crystal	symmetry	functional	result
Nb$_{3}$InSn intermetallic	P2$_{1}$/m, #11	r2SCAN	reflectance at a wavelength of 450 nm 50 %; reflectance at a wavelength of 550 nm 53 %; reflectance at a wavelength of 633 nm 52 %; reflectance at a wavelength of 650 nm 52 %
LiSb$_{3}$O$_{8}$	P2$_{1}$/c, #14	r2SCAN	average volume of lithium atoms by Bader partitioning 3.0 Å^3; average volume of antimony atoms by Bader partitioning 9.0 Å^3; average volume of oxygen atoms by Bader partitioning 13.2 Å^3